DFT results

At the DFT-PBE level, Cu₂ClBr (P3m1, No. 156) (biaxially strained by -0.8% in the (0001) plane) shows an atomic volume of 21.7 Å3/atom.
At the optB88-vdW level, HfSnS₄ (P3̄m1, No. 164) shows an isotropic shear modulus μ (Hill approximation) of 24.68 GPa, a modulus of elasticity (Hill average) of 61.05 GPa, an elastic modulus C11 of 136.3 GPa, an elastic modulus C12 of 30.17 GPa and an elastic modulus C13 of 12.52 GPa.
At the PET-MAD-S 1.6 (machine-learned potential) level, Na₂SiO₃ (Cmc2₁, No. 36) (biaxially strained by -2.4% in the (010) plane) shows a strain energy of 5.705 meV atom⁻¹ and a ⟨σ_∥⟩ (tension positive) of -3.073 GPa.
At the MACE-MPA-0 (machine-learned potential) level, Co3Cu2 (Immm) (-1.6% uniaxial strain along [100]) shows a strain energy of 1.979 meV atom⁻¹ and a tension-positive uniaxial stress of -3.589 GPa.
According to PBEsol0, LiNa₂CuSe₂ (P6̄m2, No. 187) (biaxially strained by -1% in the (0001) plane) has a computed lowest direct band-gap energy E_dir of 2.158 eV.
At the DFT-PBEsol level, double perovskite Cs₂InSbBr₆ shows a lattice constant a of 11.51 Å, a ρ of 4.281 g cm⁻³ and a mean nearest-neighbour (NN) spacing of 3.067 Å.
According to DFT-PBE, Sc2AlN3 (P-3m1) (-0.8% uniaxial strain along [0001]) has an atomic volume of 10.4 Å3/atom.
At the DFT-r2SCAN level, KHgSb (P6₃/mmc, No. 194) (remark: without LO-TO splitting) shows a top zone-centre optical mode of 127 cm⁻¹.